Calculated properties

Calculations on K2MgGeS4 [I-42m] with vdW-DF2 (remark: doubtful) yield a reciprocal of the direction-averaged inverse hole effective mass of 1.581 mₑ.
Calculations on TbCo₂Si₂ [I4/mmm] with hybrid DFT (HSE06) yield a computed bandgap of 0.00 eV.
With HSE06+D3(BJ), we obtain for ZrMo₂Se₈ [C2/m] a computed bandgap of 0.00 eV.
With DFT (PBEsol), we obtain for Ba₂AgCu [R3m] (-3% biaxial strain parallel to (112̄0), zero out-of-plane strain) (remark: without LO-TO splitting) a maximum zone-center phonon frequency (no LO-TO splitting) of 171 1/cm.